DFT results

At the r2SCAN molecular dynamics level, the recoil ejection of Cl from the surface of initially bare TiN(100), then modified (N replaced by 3 Cl: 1.4 per nm²) (kick along the outward normal to the Cl atom, which has 4 Cl-Ti bonds to the surface and lies 0.95 Å below the highest atom, 0.71 nm² cell at 0 K, one trajectory after a recoil of 4.784 eV) (remark: the fragment may still share charge with the slab where its flight was stopped) shows a magnetic moment within the Cl's atomic spheres (at 10.17 fs) of 0.00 μB, a magnetic moment within the Cl's atomic spheres (at 21.81 fs) of 0.00 μB, a magnetic moment within the Cl's atomic spheres (at 35.2 fs) of 0.00 μB, a magnetic moment within the Cl's atomic spheres (at 48.24 fs) of 0.00 μB, a magnetic moment within the Cl's atomic spheres (at 65.08 fs) of 0.00 μB and a magnetic moment within the Cl's atomic spheres (at 87.53 fs) of 0.00 μB.
According to r2SCAN molecular dynamics, the recoil ejection of Cl from the surface of α-quartz SiO2(0001) with 9.7 geminal silanols per nm², then modified (OH replaced by Cl: 0.7 per nm²) (kick along the outward normal to the Cl atom, which has 1 Cl-Si bond to the surface and is outermost, 1.44 nm² cell at 0 K, one trajectory after a recoil of 6.31 eV) has a magnetic moment within the Cl's atomic spheres (at 8.8 fs) of 0.00 μB, a magnetic moment within the Cl's atomic spheres (at 19.3 fs) of 0.00 μB, a magnetic moment within the Cl's atomic spheres (at 31.3 fs) of 0.00 μB, a magnetic moment within the Cl's atomic spheres (at 46.3 fs) of 0.31 μB, a magnetic moment within the Cl's atomic spheres (at 64.3 fs) of 0.35 μB and a magnetic moment within the Cl's atomic spheres (at 85.3 fs) of 0.40 μB.
At the r2SCAN molecular dynamics level, the recoil ejection of Cl from the surface of hydroxylated monoclinic HfO2(-111), with 2.3 terminal OH and 2.3 bridging OH per nm², then modified (OH replaced by Cl: 3.1 per nm²) (kick along the outward normal to the Cl atom, which has 2 Cl-Hf bonds to the surface and lies 0.28 Å below the highest atom, 1.31 nm² cell at 0 K, one trajectory after a recoil of 6.889 eV) (remark: the fragment may still share charge with the slab where its flight was stopped) shows a magnetic moment within the Cl's atomic spheres (at 80.75 fs) of 0.18 μB.